crystal, symmetry, system, theory, result
Ba12Mg2ZrAs8Se4 (100) surface, P2, -, the study of adsorption in HSE06 (starting from r²SCAN+rVV10's structures), DFT-HSE06 adsorption energy of atomic sulfur -1.15 eV
TlAgCdTe2 (001) surface, Pnma, -, the study of adsorption in HSE06 (starting from r²SCAN+rVV10's structures), DFT-HSE06 adsorption energy of atomic sulfur 0.74 eV
HgCd3Te4 (102) surface, I-42m, -, the study of adsorption in HSE06 (starting from r²SCAN+rVV10's structures), DFT-HSE06 adsorption energy of atomic sulfur 0.87 eV; HSE06 adsorption energy difference ΔE_O* − ΔE_S* 1.46 eV
Cu3As, I4/mmm, (101) surface, the study of adsorption in HSE06 (starting from r²SCAN's structures), DFT-HSE06 adsorption energy of atomic sulfur -0.09 eV